Compound; Space group; Method; Result
C16H8S4Se4; P-1; r2SCAN+rVV10; "hole mass 4° off the (010) normal 2.7 m₀; effective mass of holes at 13° to the c-axis 5.9 m₀; valence-band hole effective mass at an angle of 15° to the reciprocal axis a* 7.8 m₀"
TlBa2BiS5; Cmc21; r2SCAN+rVV10; "hole effective mass along [100] 0.68 m₀; hole effective mass along [001] 0.88 m₀; b-axis hole mass m_h,b 3.0 m₀"
monoclinic RbCdScS₃; No. 11; r2SCAN+rVV10; "hole mass m_h at 10 degrees from [101] 0.93 m₀; b-axis hole mass m_h,b 1.1 m₀; hole mass m_h at 2 degrees from [10−1] 4.0 m₀"
monoclinic K₃LiIrO₄; No. 15; r²SCAN; "hole mass m_h at 5 degrees from [101] 16 m₀; b-axis hole mass m_h,b 27 m₀"
triclinic C₉H₆N₂O; No. 2; r2SCAN+rVV10; "[1−10] hole mass 3.3 m₀; hole mass m_h at 5 degrees from [110] 46 m₀"
tetragonal ZnGaAlSe₄; No. 82; r²SCAN; "basal-plane hole effective mass 0.60 m₀; hole effective mass along [001] 1.0 m₀"
monoclinic Li₄ZnFeO₆; No. 5; r2SCAN+U; "effective mass of holes at 18° to the c-axis 5.1 m₀; b-axis hole mass m_h,b 10 m₀; valence-band hole effective mass at an angle of 18° to the reciprocal axis a* 17 m₀"
triclinic GaSe₂; No. 1; r2SCAN+rVV10; "hole effective mass at 5° from the a axis 1.2 m₀; hole mass 5° off the (010) normal 10 m₀; effective mass of holes at 5° to the c-axis 19 m₀"
monoclinic LiUI₄Cl₂; No. 5; r2SCAN+rVV10; "hole mass m_h at 4 degrees from [101] 0.93 m₀; b-axis hole mass m_h,b 1.6 m₀; hole mass m_h at 5 degrees from [10−1] 14 m₀"
Cs2TiW3O12; R-3m; r²SCAN; "basal-plane hole effective mass 3.5 m₀; hole effective mass along [001] 1.7 m₀"
rhombohedral Th₃PuO₈; No. 166; r²SCAN; basal-plane hole effective mass 12 m₀
trigonal SrCa₂Se₃; No. 164; r2SCAN+rVV10; "basal-plane hole effective mass 0.79 m₀; hole effective mass along [001] 0.76 m₀"
monoclinic Ag(C₄H₄N₂)(NO₂); No. 15; r2SCAN+rVV10; "hole effective mass along [001] 0.99 m₀; b-axis hole mass m_h,b 5.7 m₀; m_h* normal to the bc plane 14 m₀"
Ba3Fe3TaSi2O14; P321; r2SCAN+U; "basal-plane hole effective mass 5.6 m₀; hole effective mass along [001] 5.0 m₀"
orthorhombic Pb₂HfS₄; No. 55; r2SCAN+rVV10; "hole effective mass along [100] 0.22 m₀; b-axis hole mass m_h,b 0.45 m₀; hole effective mass along [001] 0.46 m₀"
monoclinic Sn₂Nb₂O₇; No. 12; r²SCAN; "effective mass of holes at 9° to the ab-plane normal 0.50 m₀; b-axis hole mass m_h,b 0.62 m₀; hole effective mass at 9° from the a axis 6.1 m₀"
orthorhombic LaRhO₃; No. 63; r²SCAN; "hole effective mass along [001] 1.3 m₀; hole effective mass along [100] 2.3 m₀; b-axis hole mass m_h,b 8.4 m₀"
monoclinic K₂LaHoS₄; No. 10; r2SCAN+rVV10; "hole effective mass at 4° from the a axis 0.71 m₀; b-axis hole mass m_h,b 0.94 m₀; effective mass of holes at 4° to the ab-plane normal 3.7 m₀"
monoclinic Na₃TcCl₇; No. 8; r2SCAN+rVV10; b-axis hole mass m_h,b 30 m₀
RbPbPmCl6; P-31c; r2SCAN+rVV10; "basal-plane hole effective mass 13 m₀; hole effective mass along [001] 18 m₀"
monoclinic Fe₂CrSe₄; No. 8; r²SCAN; "b-axis hole mass m_h,b 0.77 m₀; valence-band hole effective mass at an angle of 8° to the reciprocal axis a* 1.0 m₀; effective mass of holes at 8° to the c-axis 2.0 m₀"
BiSbTe2S; R3m; r2SCAN+rVV10; "basal-plane hole effective mass 0.26 m₀; hole effective mass along [001] 0.21 m₀"
triclinic C₁₄H₈Ag₂N₈; No. 2; r2SCAN+rVV10; "hole effective mass at 2° from the a axis 1.4 m₀; effective mass of holes at 5° to the ab-plane normal 5.1 m₀; hole mass 3° off the (010) normal 45 m₀"
triclinic C₁₅H₁₀BrClO₃S; No. 2; r2SCAN+rVV10; "hole effective mass at 2° from the a axis 2.0 m₀; hole mass m_h at 14 degrees from [1−1−1] 24 m₀"